Simulation summary

At the WC level, Al₂TeSSe [No. 9] shows an alloy formation enthalpy from the I41md parent compounds Al$_2$S$_2$Se and Al$_2$Te$_2$Se of -4.183 meV/atom.